Calculated properties

Crystal  Space group  Functional  Formation energy [eV/atom]
BaCoPtP₂  I4̄m2  DFT (r2SCAN)  -0.86
Ba₂AuN  R3̄m  PBEsol+D3(BJ)  -0.73